First-principles data

When unstrained ZnTa2O6 (Pbcn) is measured, the band gap is 4.36 eV. Within LDA, trirutile ZnTa2O6 (-2.4% uniaxial strain parallel to [110]) is found to have a theoretical E_gap of 2.57 eV.
Within PBE, monoclinic InCu7O4 in C2/m is found to have a lattice parameter a of 6.402 Å, a length of lattice vector b of 6.040 Å, a unit-cell edge length c of 9.216 Å, a calculated density of 5.894 g/cm3, an avg. NN distance rNN of 1.907 Å and a β (conventional cell) of 99.60 deg.